Simulation summary

r2SCAN+rVV10 on r2SCAN geometries gives (111) cleavage through a layer of interstitial He in cubic Si (Fd-3m, no. 227) (He coverage 1.95 atoms nm⁻² or 1 per 4 primitive 1×1 cells, no net cell charge, cleavage through a 2.36 Å interlayer gap) (remark: not checked against measurements; may depend on the slab's thickness; less certain, as the guest may lift the face's reconstruction) a change in the relaxed work of separation per He atom (its segregation energy from the crystal to the new surface, negative if it embrittles) of -1.12 eV, a relative change in the relaxed work of separation (from the pure crystal's) of -10.6 % and a relaxed work of separation (both faces together) of 2.95 J/m².

RPBE on rescaled rev-vdW-DF2 geometries predicts that one Zr atom filling a single Ni vacancy 4.0 Å beneath the Ni/Si-terminated (111) facet of NiSi (axes chosen so that b < a < c) (remark: the same calculation in rev-vdW-DF2 missed its lab check on pure metals; metastable, as a structure with a displaced host atom lies lower) has a substitution energy (Zr taken from solid Zr, Ni returned to ferromagnetic solid Ni) of 1.81 eV.

r²SCAN gives Cl occupying the oxygen site in amorphous 1:1:2 In-Ga-Zn oxide (O site, original bond lengths Zn–O 1.98 Å, In–O 2.11 Å, Zn–O 2.13 Å, In–O 2.21 Å) (remark: a learned potential made the glass; not checked against measurements; one site in one model) a reaction energy of filling the O vacancy (negative if favourable) (from ½Cl2, charge 0 when empty and +1 when filled, Fermi level at the conduction band minimum) of -2.06 eV and a reaction energy of filling the O vacancy (negative if favourable) (from ½Cl2, charge +2 when empty and +1 when filled, Fermi level at the conduction band minimum) of -2.37 eV.

LDA on r2SCAN geometries gives [100](001) slip in cubic NiSi2 (Fm-3m, no. 225) (1.39 Å between the planes across the cut, both in-plane directions shortened by 2%) (remark: not checked against measurements) a unstable stacking fault energy (also relaxed sideways) of 1618 mJ/m².

r²SCAN predicts that an In atom (bonded to 6 O; 3.23 Å from the defect) at an O vacancy holding one H (charge -1; as H on metal; the missing O was bonded to 1 In and 2 Ga; nearest metals Ga at 1.6 Å, In at 1.6 Å, Ga at 2.2 Å, In at 3.1 Å and Ga at 3.6 Å) in amorphous InGaZnO4 (cooled at 3 K/ps) (remark: not checked against measurements; a learned potential made the glass; metals trap two of the electrons, and in HSE06 such forms are almost never as stable as charge +1; without the cell's charged background, about 0.2 eV higher per unit of positive charge; with the core hole its sign may differ) has an initial-state In 1s binding-energy shift (relative to its element's mean in the defect-free film) of -0.33 eV and an initial-state In 1s binding-energy shift (relative to the same atom without the defect) of -0.05 eV.

r2SCAN + SOC gives MoSi2-type AlAu2 (r2SCAN-optimized geometry) (remark: the lattice has imaginary phonons at 295 K in one or more functionals) a ballistic conductance per area (across the (001) plane) of 0.568 ×10¹⁵ S/m², a ballistic conductance per area (across the (100) plane) of 0.714 ×10¹⁵ S/m², a ballistic conductance per area (across the (110) plane) of 0.719 ×10¹⁵ S/m², a ballistic conductance per area (across the (101) plane) of 0.692 ×10¹⁵ S/m² and a ballistic conductance per area (across the (111) plane) of 0.709 ×10¹⁵ S/m².

rev-vdW-DF2 predicts that I-covered Al3Ta(110) surface with Al termination (atomic I adlayer) (supercell area of 1.4 nm²) (remark: not checked against measurements) has a mean formation energy per adsorbate (0.7 per nm², against I2(g)) of -1.78 eV, a mean formation energy per adsorbate (1.4 per nm², against I2(g)) of -1.75 eV, a mean formation energy per adsorbate (2.9 per nm², against I2(g)) of -1.70 eV, a mean formation energy per adsorbate (4.3 per nm², against I2(g)) of -1.66 eV, a mean formation energy per adsorbate (5.0 per nm², against I2(g)) of -1.56 eV and a mean formation energy per adsorbate (5.7 per nm², against I2(g)) of -1.49 eV.

r2SCAN+rVV10 predicts that wurtzite GaN with Lu on 8.33% of the cation sites ((0001) film at 0% biaxial strain, one quasi-random Ga44Lu4N48 cell) (remark: not checked against measurements) has an electromechanical coupling kt² of 3.1 %.

r2SCAN+rVV10//rev-vdW-DF2 gives the decomposition of surface-bound AlH(CH3) to surface-bound AlH and CH3 on aluminum-terminated Al3Ti(110) (remark: this method puts whole depositions too far uphill) a reaction energy (each species adsorbed separately) of 0.63 eV.

LAK on r2SCAN geometries predicts that an O atom (bonded to 1 In, 1 Ga and 1 Zn at 1.83 to 2.22 Å) in In-Ga-Zn oxide (amorphous, 3:2:1 metal atomic ratio) (quenched, defect-free, sample ID 1) (remark: such values missed their lab check; a learned potential made the glass) has a quadrupole coupling C_Q of ¹⁷O of 5.31 MHz.

r²SCAN gives a Zn atom (neighbours O at 1.95, 2.01, 2.04 and 2.05 Å; nearest metal Zn at 2.78 Å; 2.26 Å from the defect) at an O vacancy holding one H (charge 0; as H on metal; the missing O was bonded to 1 In and 2 Zn; nearest metals In at 1.7 Å, Zn at 2.2 Å, Zn at 2.5 Å, Zn at 2.6 Å and Zn at 3.1 Å) in In-Zn-O in the amorphous phase (In:Zn at. ratio 1:5) (remark: not checked against measurements; a learned potential made the glass; the isotropic part lacks core polarization; this form is never the stable one in HSE06) an isotropic ⁶⁷Zn hyperfine coupling of -4.3 MHz, a principal ⁶⁷Zn hyperfine value (smallest in size) of -4.0 MHz, a principal ⁶⁷Zn hyperfine value (middle in size) of -4.1 MHz and a principal ⁶⁷Zn hyperfine value (largest in size) of -4.8 MHz.

rev-vdW-DF2 predicts that an ordered monolayer of the phosphonic acid C11H25O4P (R-PO(OH)2 → RPO3H* + ½ H2, R = 11-hydroxyundecyl) on bare Co(0001) (3.81 molecules per nm², 1 per cell) (remark: this kind of calculation missed its lab check) has a monolayer thickness (from the uncoated surface's top atom to the molecules', not counting H) of 12.5 Å.

HSE06 + transition-state theory with r2SCAN prefactors gives oxygen vacancy in amorphous In–Ga–Zn–O (In:Ga:Zn = 4:2:3) (sample #3, 168 atoms) (remark: a learned potential made the glass; not checked against measurements; corrected for the glass's own relaxation) an activation energy of the defect's diffusivity (charge +2, 100 to 400 °C) of 1.65 eV and a log10 of the diffusivity's Arrhenius prefactor in cm²/s (charge +2, 100 to 400 °C) of -0.5.

RPBE//rev-vdW-DF2 predicts that the reaction H2* → 2 H* on Si-terminated CoSi2(111) precovered with 8.1 Cl per nm² (supercell area of 1.12 nm²) (remark: the surface itself rearranges; the clean surface was searched harder than the layer; DFT didn't follow the whole path; the clean surface's value is doubtful) has an energy of the transition state less that on the clean surface, both relative to the gas of 0.71 eV.

RPBE//rev-vdW-DF2 predicts that the reaction Ni(Cp)* → Ni* + (Cp)* on Al/Ni-terminated NiAl(110) has an activation barrier from the adsorbed reactant of 2.07 eV.

HSE gives O on N's site next to a vacancy of N in Si2N2O (Cmc21) (charge +1, spin 1/2, about C1 symmetry) (remark: this charge is never the stable one) a net spin on all the N atoms of 0.16 electrons, a net spin on all the O atoms of 0.14 electrons and a net spin on all the Si atoms of 0.70 electrons.